Simulation summary

Task: estimate the r2SCAN result for the (001) face of scheelite-type CaO4Se.
Answer: ionization potential (IP) 7.93 eV